Simulation summary

We ran HSE06 on Cs2HfBrCl5 [I4mm] and found that its computed minimum vertical gap between the valence and conduction bands is 4.98 eV, its computed electronic band gap Eg with SOC included is 4.79 eV and its computed minimum vertical band gap in the presence of SOC is 4.79 eV.

We ran r²SCAN+rVV10 on CsHgSbTe3 [Cmc21] and found that its electron DOS mass mde is 0.73 m_0, its effective DOS Nc (T = 300 K) is 1.6e+19 cm⁻³, its energy of the next conduction band above the lowest one is 0.73 eV, its hole effective mass is 0.39 m_0, its mdh* is 0.57 m_0 and its NV (300 K) is 1.1e+19 cm⁻³.